DFT results

r2SCAN predicts that YZrRh (Pmmn) has a colour CIELAB (L*) of 76, a colour CIELAB (a*) of 6, a colour CIELAB (b*) of 1 and a colour CIELAB (C*) of 6. r2SCAN predicts that SrAuAl4 (Cmcm) has a colour CIELAB (L*) of 82, a colour CIELAB (a*) of 2, a colour CIELAB (b*) of -1 and a colour CIELAB (C*) of 2. r2SCAN gives IrPt₅Sc₄ (C2/m, #12) a colour CIELAB (L*) of 78, a colour CIELAB (a*) of 0.00, a colour CIELAB (b*) of 8 and a colour CIELAB (C*) of 8. r2SCAN predicts that B₂CaPd₇Sr₂ (R-3m, #166) has a colour CIELAB (L*) of 77, a colour CIELAB (a*) of -1, a colour CIELAB (b*) of 3 and a colour CIELAB (C*) of 4. r2SCAN predicts that Pd5Se (C2/m) has a colour CIELAB (L*) of 82, a colour CIELAB (a*) of 1, a colour CIELAB (b*) of 4 and a colour CIELAB (C*) of 4. r2SCAN gives GeScSeY (R3m, #160) a colour CIELAB (L*) of 67, a colour CIELAB (a*) of 4, a colour CIELAB (b*) of 1 and a colour CIELAB (C*) of 4. r2SCAN+rVV10 gives Sr2MgPd4Bi3 (P-4m2) a colour CIELAB (L*) of 77, a colour CIELAB (a*) of -2, a colour CIELAB (b*) of 20 and a colour CIELAB (C*) of 21. r2SCAN gives Mg12PtIn3 (P4/mmm) a colour CIELAB (L*) of 92, a colour CIELAB (a*) of 2, a colour CIELAB (b*) of 2 and a colour CIELAB (C*) of 3. r2SCAN gives PdSSe (C2/m, #12) a colour CIELAB (L*) of 72, a colour CIELAB (a*) of -1, a colour CIELAB (b*) of 4 and a colour CIELAB (C*) of 4. r2SCAN predicts that Nb₅O₉Sr₂ (P4/mmm, #123) has a colour CIELAB (L*) of 65, a colour CIELAB (a*) of -7, a colour CIELAB (b*) of 13 and a colour CIELAB (C*) of 15. r2SCAN gives In₆IrSr₂ (P-3m1, #164) a colour CIELAB (L*) of 82, a colour CIELAB (a*) of 4, a colour CIELAB (b*) of 5 and a colour CIELAB (C*) of 7. r2SCAN gives Au₆CuZn₈ (R-3, #148) a colour CIELAB (L*) of 86, a colour CIELAB (a*) of -3, a colour CIELAB (b*) of 5 and a colour CIELAB (C*) of 6. r2SCAN gives BMgNi₃ (Pm-3m, #221) a colour CIELAB (L*) of 79, a colour CIELAB (a*) of 2, a colour CIELAB (b*) of 11 and a colour CIELAB (C*) of 12. r2SCAN gives Ag₄GeSn₃Sr₂ (P-4m2, #115) a colour CIELAB (L*) of 75, a colour CIELAB (a*) of 14, a colour CIELAB (b*) of 14 and a colour CIELAB (C*) of 20. r2SCAN gives CuPt₃Y₄ (Pmm2, #25) a colour CIELAB (L*) of 72, a colour CIELAB (a*) of 2, a colour CIELAB (b*) of -3 and a colour CIELAB (C*) of 3. r2SCAN predicts that Sr2MgAg4Al3 (P-4m2) has a colour CIELAB (L*) of 88, a colour CIELAB (a*) of 1, a colour CIELAB (b*) of 5 and a colour CIELAB (C*) of 6. r2SCAN gives Ag₆CaSn₆ (Immm, #71) a colour CIELAB (L*) of 87, a colour CIELAB (a*) of -1, a colour CIELAB (b*) of 2 and a colour CIELAB (C*) of 2. r2SCAN gives Sc2TiNi3 (Immm) a colour CIELAB (L*) of 75, a colour CIELAB (a*) of 4, a colour CIELAB (b*) of 1 and a colour CIELAB (C*) of 4. r2SCAN predicts that SrMgPdGa (R3m) has a colour CIELAB (L*) of 82, a colour CIELAB (a*) of -6, a colour CIELAB (b*) of 12 and a colour CIELAB (C*) of 13. r2SCAN gives MgPt₂SrZr (I-4m2, #119) a colour CIELAB (L*) of 70, a colour CIELAB (a*) of 6, a colour CIELAB (b*) of 4 and a colour CIELAB (C*) of 7. r2SCAN gives BaMgCuAs2 (I-4m2) a colour CIELAB (L*) of 61, a colour CIELAB (a*) of 2, a colour CIELAB (b*) of -2 and a colour CIELAB (C*) of 3. r2SCAN predicts that TcZn₂Zr₃ (P4/mmm, #123) has a colour CIELAB (L*) of 78, a colour CIELAB (a*) of 0.00, a colour CIELAB (b*) of 1 and a colour CIELAB (C*) of 1. r2SCAN gives RhIr2Sn4 (C2/m) a colour CIELAB (L*) of 76, a colour CIELAB (a*) of 0.00, a colour CIELAB (b*) of 7 and a colour CIELAB (C*) of 7. r2SCAN predicts that CuMg₆Pd₂ (P-3m1, #164) has a colour CIELAB (L*) of 85, a colour CIELAB (a*) of -2, a colour CIELAB (b*) of 0.00 and a colour CIELAB (C*) of 2.